We ran derived from G0W0 from HSE06 on MgBe2Se3 (space group Cc) and found that its band gap increase from HSE06 to G0W0 is 1.01 eV.
We ran derived from G0W0 from HSE06 on Ba4GaSbO8 (space group Cmmm) and found that its band gap increase from HSE06 to G0W0 is 0.91 eV.